Computed values

1. amorphous oxide of In and Zn in the atomic ratio 2:1, O atom (neighbours Zn at 2.04 Å (which has 4 O), In at 2.17 Å (5 O), In at 2.18 Å (5 O), In at 2.50 Å (5 O); 2.21 Å from the defect) at an O vacancy (charge +2; the missing O was bonded to 3 In and 1 Zn; nearest metals Zn at 2.1 Å, In at 2.4 Å, In at 2.5 Å, In at 3.0 Å and Zn at 3.7 Å): LAK ΔSCF on r²SCAN geometries (remark: not checked against measurements; a learned potential made the glass; includes a lasting rearrangement of the glass; without the cell's charged background, about 0.2 eV higher per unit of positive charge) O 1s core-level binding energy shift relative to the O average in the defect-free film 0.15 eV
2. amorphous oxide of In and Ga in the atomic ratio 1:5, O atom (of a hydroxyl; neighbours Ga at 1.89 Å (which has 4 O), Ga at 1.90 Å (4 O); H at 1.018 Å; 1.02 Å from the defect) at interstitial H (charge +1; as a hydroxyl; nearest metals Ga at 2.3 Å, Ga at 2.5 Å, Ga at 2.6 Å, Ga at 3.0 Å and Ga at 3.2 Å): LAK ΔSCF on r²SCAN geometries (remark: a learned potential made the glass; without the cell's charged background, about 0.2 eV higher per unit of positive charge) O 1s core-level binding energy shift relative to the O average in the defect-free film 1.45 eV
3. a-InGaZnO (In:Ga:Zn = 2:1:3), O atom (neighbours Zn at 2.10 Å (which has 5 O), In at 2.19 Å (5 O), In at 2.21 Å (5 O), In at 2.48 Å (6 O), In at 2.53 Å (6 O)), pristine structure from quench run 7: LAK ΔSCF on r²SCAN geometries (remark: not checked against measurements; a learned potential made the glass) O 1s core-level binding energy shift relative to the O average in the defect-free film -0.09 eV
4. SiO2 layer on the (111) surface of silicon, O atom (bonded to 2 Si at 1.62 to 1.64 Å with an angle of 140°; 2.6 Å from the defect's centre; 5.1 Å into the amorphous SiO2 from the other interface) at an O vacancy (charge 0; 5.6 Å into the amorphous SiO2 from the interface) in a stack: PBEsol ΔSCF on HSE06 geometries (remark: atoms' shifts narrowly missed their lab check; one small model of the interface) ΔE_B(O 1s) relative to the same atom in the defect-free system -0.33 eV, contribution of initial-state effects to the oxygen 1s XPS shift compared with the same atom without the defect -0.09 eV, screening part of the defect-induced O 1s core-level shift (same atom, with vs. without the defect) -0.24 eV